DFT results

According to r2SCAN+SOC, a (1 1 0)-oriented V₃Ag₂ surface [#139] (film thickness 8.5 Å) has a mean density of states in a window of roughly ±0.2 eV centred on E_F of 0.775 states/eV per atom.